r2SCAN gives MoBiO<sub>4</sub> (space group Pnc2) (remark: doubtful: the gap is so narrow that the bands may be crossed or inverted) a calculated electronic band gap of 0.04 eV.
TM gives 3R-Lu<sub>2</sub>CCl<sub>2</sub> a conduction-band effective mass of 0.46 m_e.
SG4 predicts that neutral antisite Ni on the As sublattice (Ni<sub>As</sub>) (4-fold site) in Y<sub>2</sub>Ni<sub>4</sub>GeAs<sub>3</sub> (space group P-4m2) (calculated in a cell of 30 atoms) has an average DOS within approximately ±0.4 eV of the Fermi level of 0.559 states/eV per atom.
v2-sregTM predicts that a (001)-oriented film of VRh (about 13 Å thick, orientation given in the ordered crystal's axes, with iridium in place of the outermost rhodium) has a WF of 5.04 eV.
r2SCAN predicts that Pt3ZnPbSb (space group Amm2) has a mass density of 13.73 g cm⁻³, a mean NN distance of 2.652 angstrom, a lattice constant a of 5.530 angstrom, a b-axis lattice constant of 11.98 angstrom, a lattice parameter c of 7.158 angstrom and an average distance from Sb to its 6 nearest neighbors of 2.731 angstrom.
PBEsol gives an Al-on-Ga substitution (Al<sub>Ga</sub>) (site 1 of 3) in Sr<sub>2</sub>Ir<sub>3</sub>PtGa<sub>4</sub> (space group P-4m2) (substitution level 1/16) a ΔE<sub>sub</sub> of -0.34 eV.
optPBE-vdW predicts that a neutral Pt vacancy (site 3 of 3) in HfPt3Se6Te2 (space group P3m1) (36-atom cell, from the pure elements) (remark: doubtful: it includes the strain energy of another functional's geometry) has a formation enthalpy of 2.23 eV.
r2SCAN-L gives Na<sub>2</sub>PdH<sub>6</sub> (space group Fm-3m) (remark: doubtful: it includes the strain energy of another functional's geometry) a ΔH<sub>f</sub> of -0.23 eV/atom.
LDA predicts that an Al-on-Si substitution (Al<sub>Si</sub>) in Ba<sub>3</sub>SiO<sub>5</sub> (space group P-43m) (substitution level 1/4) has a total magnetic moment per cell of 1 μB and a largest local magnetic moment (spin contribution) of 0.170 μB.
N12 predicts that an Ir-on-Mg substitution (Ir<sub>Mg</sub>) (4-fold site) in Mg<sub>2</sub>SiO<sub>4</sub> (space group Cmc2<sub>1</sub>) (substitution level 1/12) has a total magnetic moment per cell of 0.999 μB and a largest local magnetic moment (spin contribution) of 0.713 μB.
vdW-DF2 gives Ta4V9 (space group R-3m) an average DOS within approximately ±0.4 eV of the Fermi level of 1.267 states/eV per atom.
HSE06 predicts that the (11-20) surface of Ti4C3O (space group R-3m) (7.6 Å film) has a WF of 3.34 eV.
r2SCAN gives Zr<sub>2</sub>Ni<sub>4</sub>InGa (10-10) (space group P-3m1) (film 7.2 angstroms in thickness) an average DOS within approximately ±0.2 eV of the Fermi level of 0.700 states/eV per atom.
r2SCAN gives a neutral As vacancy (V<sub>As</sub>) (next to 2 Al, 1 Ga and 1 In) in InGa<sub>2</sub>AlAs<sub>4</sub> (space group Pm) (32-atom simulation cell, with respect to the elemental phases) a formation enthalpy of 3.34 eV.
SOGGA predicts that a neutral Fe vacancy (V<sub>Fe</sub>) in Ta<sub>5</sub>Mo<sub>4</sub>Fe (space group P4/mmm) (calculated in a cell of 40 atoms) has an average DOS within approximately ±0.4 eV of the Fermi level of 0.746 states/eV per atom, a spin polarization near E<sub>F</sub> of 1.10 % and a largest local magnetic moment (spin contribution) of 0.944 μB.
LDA gives Y<sub>5</sub>Au<sub>4</sub>Al (space group P4/mmm) an average DOS within approximately ±0.2 eV of the Fermi level of 0.582 states/eV per atom.